RbLi2BiCl6 (R-3)
functional: EV93
calculated energy gap: 4.25 eV

YPtPdIn(110) (F-43m), film thickness 4.7 Å
functional: HSE06 hybrid DFT
calculated energy gap: 0.00 eV

AuAg4In(100) (Cmmm), film thickness 8.2 Å
functional: r2SCAN+SOC
surface energy γ: 0.97 J/m2

BaGeP2 (I-42d), neutral Ge vacancy, 32-atom supercell, elemental reference states
functional: r2SCAN+SOC
remark: doubtful: it includes the strain energy of another functional's geometry
defect formation energy: 3.40 eV

ordered InAs0.875Sb0.125 (P-4m2), neutral Sb on the As site (site 3 of 3), 32-atom supercell, elemental reference states
functional: HSE06 hybrid DFT
remark: doubtful: it includes the strain energy of another functional's geometry
defect formation energy: 0.36 eV

In7P6As (Cm)
functional: HSE06 hybrid DFT
formation energy: -0.34 eV atom⁻¹

Sc3Ru2Ni (P4/mmm)
functional: DFT (PBEsol)
mean atomic volume: 15.7 Å^3/atom

K2NiF4-type Ca2GeO4
functional: HSE06 hybrid DFT
calculated energy gap: 5.11 eV

Y3CuAl3Ge2 (P31m), neutral Al vacancy, periodic cell with 27 atoms
functional: DFT-LDA
electronic density of states near the Fermi level (within about 0.4 eV): 0.447 states/eV per atom

Cu4GaGe (Imma), Pt substituting for Cu (next to 7 Cu, 4 Ga and 1 Ge), 12.5% Pt
functional: HSE06 hybrid DFT
electronic density of states near the Fermi level (within about 0.4 eV): 0.199 states/eV per atom

Zr4N3 (C2/m)
functional: DFT-LDA
electronic density of states near the Fermi level (within about 0.4 eV): 0.382 states/eV per atom

Hf3BSe3 (P21/m), (010) surface, 5.3 Å film
functional: HSE06 hybrid DFT
electronic density of states near the Fermi level (within about 0.2 eV): 0.369 states/eV per atom

Hf2VTe6 (P-1), substitutional In impurity at the vanadium site, 1/4 substitution
functional: HISS
M_tot per cell: 5.346 Bohr magnetons
largest local magnetic moment (spin contribution): 2.211 Bohr magnetons

La2Ir4CuP3 (P-4m2), substitutional Lu impurity at the La site, 1/6 substitution
functional: rev-vdW-DF2
electronic density of states near the Fermi level (within about 0.4 eV): 0.419 states/eV per atom

ScInTe3 (Cmc2_1)
functional: rVV10
electron effective mass m*: 0.43 m_e

PbCo2F6 (P-31m), neutral Pb self-interstitial, periodic cell with 27 atoms
functional: DFT (PBEsol)
largest host-atom relaxation distance: 1.423 angstrom

NbWMo2 (Immm)
functional: r2SCAN+rVV10
mean atomic volume: 16.1 Å^3/atom

ordered Mn2Ga0.5Al2.5(100) (C2/m), film thickness 17.7 Å
functional: r2SCAN meta-GGA
electron work function: 4.56 eV

CsKNa2Te2 (P4mm), As substituting for Te (site 2 of 2), 1 in 8
functional: DD-RSH-CAM
calculated widest DOS gap near the Fermi level EF: 1.595 eV
calculated E_LUMO − E_HOMO: 0.000 eV
M_tot per cell: 1 Bohr magnetons
largest local magnetic moment (spin contribution): 0.390 Bohr magnetons

HfSeTe(100) (F-43m), film thickness 9.7 Å
functional: DFT-LDA
electron work function: 5.11 eV

PtCu(110) (Pmc2_1), film thickness 7.9 Å
functional: DFT (PBEsol)
electronic density of states near the Fermi level (within about 0.2 eV): 0.872 states/eV per atom

Eu2O2S(10-11) (P-3m1), film thickness 5.9 Å
functional: SevenNet-0 (machine-learned potential)
surface energy γ: 0.94 J/m2

YNiCuSi2(100) (I-4m2), film thickness 7.9 Å
functional: HSE06 hybrid DFT
electronic density of states near the Fermi level (within about 0.2 eV): 0.465 states/eV per atom

SrIrSi3 (Fmm2)
functional: DFT-LDA
electronic density of states near the Fermi level (within about 0.4 eV): 0.375 states/eV per atom